Calculated properties

formula, case, functional, remark, ⁵⁵Mn quadrupole coupling constant C_Q [MHz]
GaN (gallium nitride), "F–Mn defect pair (F_N–Mn_Ga), charge +2, spin 2, about Cs symmetry, nucleus: Mn with 3 N at 1.90 to 1.92 Å and 1 F at 2.29 Å, part of the defect and with the most spin", r²SCAN on HSE06 geometries, not checked against measurements, -82.7